Calculated properties

Crystal; Theory; Remark; ΔE‡_fwd relative to the local minimum adjoining the TS on the reactant side [eV]; Activation energy for the back reaction from the local minimum just after the saddle point [eV]
CH2C* → CHC* + H* on the (111) surface of NiSi2; non-spin-polarized r2SCAN+rVV10//rev-vdW-DF2 in VASP; "the same calculation in rev-vdW-DF2 missed its lab check; these minima needn't be the lowest"; 1.039; 0.826